{"compound": "BaLaFeTiO6", "space_group": "I-4", "method": "MACE-MPA-0 (machine-learned potential)", "remark": "not the ground state; without LO-TO splitting", "ω_max(Γ) [1/cm]": 688}